{"formula": "Ti5TaGeSb", "sg": "Pmm2", "xc": "r2SCAN meta-GGA", "theoretical E_g [eV]": 0.0}
{"formula": "Br4 Cd2 Pt1 Te2", "sg": "R-3m", "xc": "vdW-DF3-opt2", "total magnetic moment per atom [μB/atom]": 0.0}
{"formula": "Ba1 Li1 O4 V1", "sg": "I-4", "xc": "r2SCAN meta-GGA", "hydrostatic piezoelectric charge coefficient [pC/N]": 0.0, "maximum shear-mode piezoelectric charge coefficient [pC/N]": 19.6, "max. thickness-shear k² [%]": 7.1}
{"formula": "Co2 Ge2 Lu1", "sg": "I4/mmm", "xc": "r2SCAN meta-GGA", "mass density [g cm⁻³]": 9.69, "energy relative to competing phases [meV atom⁻¹]": -51, "cohesive energy (E_coh) [eV/atom]": 4.80, "density of states at the Fermi energy [per eV per atom]": 0.42}
{"formula": "La1 Na1 O2", "sg": "Fd-3m", "xc": "r2SCAN meta-GGA", "formation energy per atom [eV/atom]": -2.8}
{"formula": "Cd1 Ge1 Na2 O4", "sg": "Pmn21", "xc": "r2SCAN meta-GGA", "formation energy per atom [eV/atom]": -1.8}
{"formula": "In2ZrCl6", "sg": "P-31m", "xc": "HSE06 hybrid DFT", "theoretical min. direct gap [eV]": 3.01}
{"formula": "Ca1 K2 O4 Si1", "sg": "I-4", "xc": "r2SCAN meta-GGA", "mass density [g cm⁻³]": 2.65, "cohesive energy (E_coh) [eV/atom]": 5.15}
{"formula": "Ca1 H1 I1", "sg": "P4/nmm", "xc": "HSE06 hybrid DFT", "theoretical E_g [eV]": 4.1}
{"formula": "Po2 Rh1", "sg": "Pa-3", "xc": "anisotropic Eliashberg theory in PBEsol", "T_c (aniso. Eliashberg) [K]": 3.2}
{"formula": "delafossite AuAlO2", "sg": "R-3m", "xc": "r2SCAN meta-GGA", "largest principal effective mass of holes [m0]": 1.58, "splitting between the top two valence bands at the VBM [eV]": 1.51, "smallest vertical gap to the next band up among states near the conduction band edge [eV]": 4.23, "minimum energy spacing between the highest and second-highest valence bands near the band edge [eV]": 1.41, "magnitude of the exchange splitting of the conduction band edge [eV]": 0.00, "depth of the highest opposite-spin valence state below the valence band maximum [eV]": 0.00}
{"formula": "TlAs4O6(N3)", "sg": "P6/mmm", "xc": "r2SCAN+rVV10", "average volume per atom [Å³ per atom]": 16}
{"formula": "C1 F1 N2 Sc1", "sg": "P4/mbm", "xc": "HSE06 hybrid DFT", "theoretical E_g [eV]": 4.6}
{"formula": "Cl2 H1 N1 Zr1", "sg": "Pnma", "xc": "r2SCAN+rVV10", "total magnetic moment per atom [μB/atom]": 0.0}
{"formula": "K3(CO3)F", "sg": "R3m", "xc": "r2SCAN meta-GGA", "ε_∞": 2.21, "frequency of the softest optical mode at the Brillouin-zone center [1/cm]": 74, "frequency of the highest optical mode at the Γ point (LO–TO splitting included) [1/cm]": 1457, "mean infrared-active phonon frequency [1/cm]": 137}
{"formula": "K2MgPd2", "sg": "P4/nmm", "case": "wavelength: 633, thickness: 10", "xc": "r2SCAN meta-GGA", "smallest eigenvalue of the plasma frequency tensor [eV]": 2.22, "ratio of the second-largest to the largest principal plasma energy": 1, "spectral reflectance at 633 nm [%]": 55, "localized surface plasmon resonance quality factor −ε_1/ε_2 at 633 nm": 0.81, "lightness index L*": 77, "a*": -1}
{"formula": "ZrIrGe", "sg": "P-62m", "xc": "r2SCAN meta-GGA", "formation energy per atom [eV/atom]": -0.9}
{"formula": "Al6 Au2 Pd1", "sg": "Immm", "xc": "r2SCAN meta-GGA", "formation energy per atom [eV/atom]": -0.5}
{"formula": "Cd1 F6 Mg1 Na2", "sg": "R3", "xc": "r2SCAN meta-GGA", "total magnetic moment per atom [μB/atom]": 0.0}
{"formula": "Ga1 La2 Mn1 O6", "sg": "C2/m", "xc": "r2SCAN meta-GGA", "mass density [g cm⁻³]": 6.88, "cohesive energy (E_coh) [eV/atom]": 6.06}
{"formula": "Ge1 Na1 Sb1 Te3", "sg": "P3m1", "xc": "HSE06 hybrid DFT", "theoretical min. direct gap [eV]": 1.36}
{"formula": "Hf1 S2 Se1", "sg": "P21/m", "xc": "r2SCAN+rVV10", "mass density [g cm⁻³]": 6.12, "energy relative to competing phases [meV atom⁻¹]": 77, "cohesive energy (E_coh) [eV/atom]": 5.16}
{"formula": "Au1 Ca1 Cd1", "sg": "Pnma", "xc": "r2SCAN meta-GGA", "formation energy per atom [eV/atom]": -0.7}
{"formula": "SrZrN2", "sg": "R-3m", "xc": "HSE06, on the structure from r2SCAN", "ion-clamped dielectric constant from the HSE06 hybrid functional": 7.80}